DFT results

crystal & system & theory & remark & XPS chemical shift of In 3d5/2 from the substrate component [eV] \\
\hline
pristine bixbyite-type In$_{2}$O$_{3}$(111) & surface In atom (bonded to 4 O, and to 2 F of the adsorbate; 1.0 Å below the adsorbate-free surface's top heavy atom) beside reacted WF6 (split into F5W (on In and O) and F (on In)), coverage 0.56 per nm² & HSE06 ΔSCF on r2SCAN+rVV10 geometries & its lab check passed, but had no case like this; other products may be lower & 0.45 \\